DFT results

the reaction HCN* → CN* + H* on Rh(111)
functional: rev-vdW-DF2
remark: not checked against measurements
reaction energy (each species adsorbed separately): 0.02 eV

H transfer from adsorbed EtCpH to the Ru(10-15) surface to form adsorbed EtCp, EtCpH: 1-ethylcyclopentadiene
functional: rev-vdW-DF2
remark: not checked against measurements
reaction energy (each species adsorbed separately): -0.40 eV

CH2C(O)CHCHCH* + O* → CH2C(O)CHCCH* + OH* step on the (110) surface of Mo
functional: r2SCAN+rVV10//rev-vdW-DF2
remark: not checked against measurements
reaction energy (each species adsorbed separately): 0.68 eV

hydroxylated m-ZrO2(-111) with 4.5 bridging OH/nm², reaction [C6H5N]H* + HfCl4 → [C6H5N]HfCl3* + HCl at a full inhibitor layer of aniline (bound by aniline + OH* → C6H6N* + H2O; 2.3 per nm²), 1.33 nm² periodic slab model
functional: r2SCAN+rVV10
remark: not checked against measurements
reaction energy (from the separated reactants to the separated products): -0.88 eV